| compound | functional | remark | electron barrier height [eV] | hole barrier height [eV] |
|---|---|---|---|---|
| VIr3(110) on an AlSb(110) substrate | r²SCAN+rVV10 with HSE06 band edges | this method failed a lab check: a barrier's change between two metals on one substrate | 1.05 | 0.504 |
| Ni2Si(001) on a MgWO4(110) substrate | r²SCAN+rVV10 with HSE06 band edges | this method failed a lab check: a barrier's change between two metals on one substrate | 1.03 | 3.78 |
| HfN(100) on a WSe2(0001) substrate | r²SCAN+rVV10 with HSE06 band edges | this method failed a lab check: a barrier's change between two metals on one substrate | 0.372 | 1.04 |
| δ-NbN(100) on a Cu2CdSnTe4(001) substrate | r²SCAN+rVV10 with HSE06 band edges | this method failed a lab check: a barrier's change between two metals on one substrate | 0.0270 | 0.485 |
| IrSi(101) on a ScPtSb(110) substrate | r²SCAN+rVV10 with HSE06 band edges | this method failed a lab check: a barrier's change between two metals on one substrate | 0.863 | -0.0857 |
| PdCoO2(01-12) on an AlN(0001)A substrate, coincidence cell 2 | r²SCAN+rVV10 with HSE06 band edges | this method failed a lab check: a barrier's change between two metals on one substrate | 3.49 | 2.16 |
| TiN(100) on a BaSb2O6(11-20) substrate | r²SCAN+rVV10 with HSE06 band edges | this method failed a lab check: a barrier's change between two metals on one substrate | 1.21 | 3.65 |
| Ag(111) on a SnSb2Te4(0001) substrate | r²SCAN+rVV10 with HSE06 band edges | this method failed a lab check: a barrier's change between two metals on one substrate | -0.316 | 0.534 |
| Ti5Se4(110) on a monoclinic ZrO2(11-1) substrate | r²SCAN+rVV10 with HSE06 band edges | this method failed a lab check: a barrier's change between two metals on one substrate | 0.795 | 4.41 |
| Pt(111) on a BaSiO3(001) substrate, coincidence cell 2 | r²SCAN+rVV10 with HSE06 band edges | this method failed a lab check: a barrier's change between two metals on one substrate | 3.25 | 3.21 |
| Ag(110) on a BaZrO3(100) substrate, coincidence cell 2 | r²SCAN+rVV10 with HSE06 band edges | this method failed a lab check: a barrier's change between two metals on one substrate | 1.24 | 3.44 |
| Fm-3m Ag(111) on Cmcm Ta3N5(001) | r²SCAN+rVV10 with HSE06 band edges | this method failed a lab check: a barrier's change between two metals on one substrate | 0.641 | 1.59 |